According to r2SCAN meta-GGA, TiCu2Ag6 [Immm] has a cell volume per atom of 16.1 Å³ per atom.
According to DFT (PBEsol), monoclinic Y2Ni2Al3Ga [Cm, No. 8] has a cell volume per atom of 17.2 Å³ per atom.
According to MACE-MPA-0 (machine-learned potential), La6Li6BiSb7 [R3] has a cell volume per atom of 25.9 Å³ per atom.
According to r2SCAN meta-GGA, trigonal AuPd2InSn2 [P-3m1, No. 164] has a cell volume per atom of 20.2 Å³ per atom.
According to DFT (PBEsol), orthorhombic Co3PtCu5 [Fmm2, No. 42] has a cell volume per atom of 11.5 Å³ per atom.
At the r2SCAN meta-GGA level, monoclinic Fe2SnF6 [C2/m, No. 12] shows a cell volume per atom of 14.0 Å³ per atom.
According to MACE-MPA-0 (machine-learned potential), monoclinic Ba2Y2O5 [C2/m, No. 12] has a cell volume per atom of 18.0 Å³ per atom.
According to Stillinger-Weber (force field), orthorhombic Hg4ZnSe4Te [Imm2, No. 44] has a cell volume per atom of 28.1 Å³ per atom.
According to GAM, rhombohedral CaCu3SiGe3O12 [R-3, No. 148] has a cell volume per atom of 9.7 Å³ per atom.
According to PET-MAD-S 1.6 (machine-learned potential), rock-salt calcium polonide has a cell volume per atom of 34.6 Å³ per atom.
According to r2SCAN meta-GGA, ScAgGa [Immm] has a cell volume per atom of 18.4 Å³ per atom.
According to r2SCAN+rVV10, tetragonal Ti7NbMo2Ni2 [I4mm, No. 107] has a cell volume per atom of 15.3 Å³ per atom.
According to MS1, Pt3Al [Pm-3m] has a cell volume per atom of 14.3 Å³ per atom.
According to r2SCAN meta-GGA, rhombohedral AgInSn [R3m, No. 160] has a cell volume per atom of 23.7 Å³ per atom.
According to vdW-DF2, rhombohedral NiGaSnSiO6 [R3, No. 146] (remark: doubtful) has a cell volume per atom of 11.6 Å³ per atom.
According to r2SCAN meta-GGA, tetragonal MgScTi4Co6 [I4/mmm, No. 139] has a cell volume per atom of 13.7 Å³ per atom.
At the EAM (force field) level, monoclinic Ti4Mo [P2_1/m, No. 11] (remark: doubtful: it relaxed to a cell whose proportions differ from the given one's by over 8%) shows a cell volume per atom of 17.3 Å³ per atom.
According to HSE06 hybrid DFT, rhombohedral SrCaNI [R-3m, No. 166] has a cell volume per atom of 24.8 Å³ per atom.
According to DFT (PBEsol), orthorhombic HfZr5FeAs2 [Amm2, No. 38] has a cell volume per atom of 18.6 Å³ per atom.
At the DFT (PBEsol) level, orthorhombic Hg4S3Se [Pmn2_1, No. 31] shows a cell volume per atom of 26.4 Å³ per atom.
At the DFT (PBEsol) level, Ti6C2N [P42/mnm] shows a cell volume per atom of 12.6 Å³ per atom.
At the rev-vdW-DF2 level, monoclinic ZrTiSn2Te8 [Cm, No. 8] shows a cell volume per atom of 30.8 Å³ per atom.
According to r2SCAN meta-GGA, monoclinic In2GaTe3 [C2/m, No. 12] has a cell volume per atom of 28.7 Å³ per atom.
According to PET-OMAD-S (machine-learned potential), orthorhombic Cs2CaCl2IBr [Cmcm, No. 63] has a cell volume per atom of 37.8 Å³ per atom.
According to DFT (PBEsol), monoclinic Sc4SbTeS2 [P2/m, No. 10] has a cell volume per atom of 20.4 Å³ per atom.
According to MACE-MPA-0 (machine-learned potential), AgNiS2 [P63/mmc] has a cell volume per atom of 17.9 Å³ per atom.
According to r2SCAN meta-GGA, tetragonal ZrTi4Co [P4/mmm, No. 123] has a cell volume per atom of 16.8 Å³ per atom.
At the EAM (force field) level, monoclinic Ag4Cu5 [C2/m, No. 12] shows a cell volume per atom of 14.6 Å³ per atom.
At the MS-B86bl level, tetragonal Ta2NbSi2 [P4/mbm, No. 127] shows a cell volume per atom of 15.7 Å³ per atom.
According to r2SCAN meta-GGA, monoclinic Ag2AlGaS2Te2 [C2, No. 5] has a cell volume per atom of 25.6 Å³ per atom.
At the DFT-LDA level, Y4InSe2S [I4/mmm] shows a cell volume per atom of 23.0 Å³ per atom.
According to PET-OMAD-S (machine-learned potential), InGa3Al3N7 [Cm] has a cell volume per atom of 11.5 Å³ per atom.